Within DFT (r2SCAN), trigonal Zn$_2$LaBaSi$_2$ (P$\bar{3}$m1) is found to have a cell parameter a of 4.271 Å, a c-axis lattice parameter of 9.352 Å, a crystal density of 5.207 g/cm^3 and a mean nearest-neighbour distance of 2.775 Å.
cubic CuAu$_3$ (Pm$\bar{3}$m) (ε_[111] = -3%, uniaxial) was studied in DFT (r2SCAN), where its cell parameter a equals 4.005 Å, its crystal density equals 16.93 g/cm^3, its mean nearest-neighbour distance equals 2.792 Å, its shortest Au–X distance (X in the first shell) equals 2.792 Å, its first-shell Au bond distance (max.) equals 2.872 Å and its mean transverse normal strain equals 1.253 %. In the lab, unstrained CuAu3 (cP4, Pm-3m) shows a = 3.985 Å.
monoclinic SiO$_2$ (P2$_1$/c) was studied in DFT (r2SCAN), where its cell parameter a equals 8.530 Å, its b-axis length equals 4.964 Å, its c-axis lattice parameter equals 9.827 Å, its crystal density equals 2.319 g/cm^3, its mean nearest-neighbour distance equals 1.611 Å and its angle between the a and c axes of the conventional cell equals 124.2 °. Measurements on SiO2 (amorphous, fused quartz) find a density of 2200 kg/m³ (298 K).
tetragonal ordered Na$_{0.5}$Li$_{0.5}$InTe$_2$ (I$\bar{4}$) was studied in DFT (r2SCAN), where its cell parameter a equals 6.808 Å, its c-axis lattice parameter equals 12.46 Å, its crystal density equals 4.430 g/cm^3, its mean nearest-neighbour distance equals 2.836 Å, its shortest In–X distance (X in the first shell) equals 2.802 Å and its first-shell In bond distance (max.) equals 2.815 Å.
GaAlB2N4 (R3m) was studied in DFT (r2SCAN), where its cell parameter a equals 2.867 Å, its c-axis lattice parameter equals 28.30 Å, its crystal density equals 4.310 g/cm^3, its mean nearest-neighbour distance equals 1.663 Å, its shortest N–X distance (X in the first shell) equals 1.513 Å and its first-shell N bond distance (max.) equals 1.933 Å.
Within r2SCAN+rVV10, monoclinic Pb$_2$Tl$_2$S$_3$ (C2/m) (ε$_{biax}$ = +2% in the (001) plane) is found to have a cell parameter a of 14.21 Å, a b-axis length of 4.227 Å, a c-axis lattice parameter of 6.638 Å, a crystal density of 7.672 g/cm^3, a mean nearest-neighbour distance of 2.787 Å and a shortest Tl–X distance (X in the first shell) of 2.925 Å.
Within hybrid DFT (HSE06), tetragonal VGaO$_4$ (I$\bar{4}$) (at 4 gigapascals) (remark: doubtful: two programs disagree under PBEsol) is found to have a cell parameter a of 4.697 Å.
Within DFT (r2SCAN), MgZnSeS (P1) (-1.2% biaxial strain in the (001) plane) is found to have a cell parameter a of 3.801 Å, a b-axis length of 6.158 Å, a c-axis lattice parameter of 7.741 Å, a crystal density of 3.798 g/cm^3, a mean nearest-neighbour distance of 2.393 Å and a shortest S–X distance (X in the first shell) of 2.314 Å.
Within DFT (r2SCAN), Na3As-type Li$_3$P (at 9 gigapascals) is found to have a cell parameter a of 4.014 Å, a c-axis lattice parameter of 7.103 Å, a crystal density of 1.736 g/cm^3, a mean nearest-neighbour distance of 2.329 Å, a shortest P–X distance (X in the first shell) of 2.317 Å and a first-shell P bond distance (max.) of 2.596 Å. In experiments on Li3P (Na3As type, P63/mmc) at ambient pressure, a = 4.273, c = 7.595 Å and the density is 1.43 g/cm³ (298 K).
rhombohedral SnPb$_3$S$_4$ (R$\bar{3}$m) (at 2 gigapascals) was studied in DFT (r2SCAN), where its cell parameter a equals 4.151 Å, its c-axis lattice parameter equals 40.69 Å, its crystal density equals 7.127 g/cm^3, its mean nearest-neighbour distance equals 2.926 Å, its shortest Pb–X distance (X in the first shell) equals 2.949 Å and its first-shell Pb bond distance (max.) equals 2.956 Å.
Within DFT (r2SCAN), tetragonal Zn$_4$O$_3$S (I$\bar{4}$2m) (at 8 gigapascals) is found to have a cell parameter a of 4.707 Å, a c-axis lattice parameter of 9.155 Å, a crystal density of 5.593 g/cm^3, a mean nearest-neighbour distance of 1.985 Å, a shortest S–X distance (X in the first shell) of 2.233 Å and a first-shell S bond distance (max.) of 2.233 Å.
tetragonal RuWVTa (P4mm) (ε_[110] = -3%, uniaxial) was studied in DFT (r2SCAN), where its cell parameter a equals 3.089 Å, its c-axis lattice parameter equals 6.293 Å, its crystal density equals 14.31 g/cm^3, its mean nearest-neighbour distance equals 2.618 Å, its shortest W–X distance (X in the first shell) equals 2.584 Å and its first-shell W bond distance (max.) equals 3.285 Å.
2H-WS$_2$ (P6$_3$/mmc) was studied in r2SCAN+D3(BJ), where its cell parameter a equals 3.169 Å, its c-axis lattice parameter equals 12.40 Å, its crystal density equals 7.640 g/cm^3, its mean nearest-neighbour distance equals 2.405 Å, its shortest S–X distance (X in the first shell) equals 2.405 Å and its first-shell S bond distance (max.) equals 2.405 Å. In the lab, WS2 (P63/mmc) shows a = 3.154, c = 12.362 Å (tungstenite) and a density of 7.5 g/cm³ (hexagonal, 298 K).
Within DFT (r2SCAN), rhombohedral ordered Hg$_{0.5}$Zn$_{0.5}$S$_{0.5}$Se$_{0.5}$ (R3m) (ε$_{biax}$ = -0.5% in the (0001) plane) is found to have a cell parameter a of 4.050 Å, a c-axis lattice parameter of 40.81 Å, a crystal density of 6.481 g/cm^3, a mean nearest-neighbour distance of 2.467 Å, a shortest Hg–X distance (X in the first shell) of 2.506 Å and a first-shell Hg bond distance (max.) of 2.625 Å.
tetragonal AlZn$_3$Pt$_4$ (I4/mmm) was studied in DFT (r2SCAN), where its cell parameter a equals 4.026 Å, its c-axis lattice parameter equals 13.99 Å, its crystal density equals 14.69 g/cm^3 and its mean nearest-neighbour distance equals 2.650 Å.
tetragonal Al$_2$InP$_2$As (I$\bar{4}$m2) was studied in DFT (r2SCAN), where its cell parameter a equals 4.012 Å, its c-axis lattice parameter equals 17.07 Å, its crystal density equals 3.695 g/cm^3, its mean nearest-neighbour distance equals 2.425 Å, its shortest As–X distance (X in the first shell) equals 2.456 Å and its first-shell As bond distance (max.) equals 2.456 Å.